We ran LAK on ordered Mg0.25Zn0.25Cd0.25Hg0.25Se (I-4, no. 82) and found that its conduction-band effective mass is 0.14 m_e.

We ran MGGAC on AuBrCO (Pmmn, no. 59) and found that its computed minimum direct energy gap is 3.890 eV.